{"formula": "LaNiRh", "sg": "Imma", "xc": "DFT (r2SCAN)", "states at the Fermi level per eV per atom of its element (La 5d)": 0.44, "states at the Fermi level per eV per atom of its element (La 4f)": 0.056, "states at the Fermi level per eV per atom of its element (Ni 3d)": 0.70, "states at the Fermi level per eV per atom of its element (Rh 4d)": 0.48}